{"compound": "Ti2RuAl3", "space_group": "P3m1", "method": "PET-OMAD-S (machine-learned potential)", "remark": "doubtful: the cell is unstable against strain in DFT", "bulk modulus B0 [GPa]": 116}
{"compound": "In3GaS2Te4", "space_group": "P1", "method": "DFT (PBEsol)", "bulk modulus B0 [GPa]": 21}
{"compound": "Ag8SeF6", "space_group": "R-3", "method": "DFT (PBEsol)", "bulk modulus B0 [GPa]": 40}
{"compound": "Rb2HCl", "space_group": "P4/mmm", "method": "DFT (LDA)", "bulk modulus B0 [GPa]": 19}
{"compound": "MgTiCu4In2", "space_group": "P4/mmm", "method": "PET-OMat-S (machine-learned potential)", "bulk modulus B0 [GPa]": 94}
{"compound": "Zn4TeSe3", "space_group": "Cm", "method": "DFT (r2SCAN)", "remark": "doubtful: this method may have relaxed the cell to another structure than the given one", "bulk modulus B0 [GPa]": 18}
{"compound": "K2SnNbO6", "space_group": "Fm-3m", "method": "PET-OMAD-S (machine-learned potential)", "bulk modulus B0 [GPa]": 150}
{"compound": "TiMo5Al2C4", "space_group": "P3m1", "method": "PET-OMAD-S (machine-learned potential)", "bulk modulus B0 [GPa]": 199}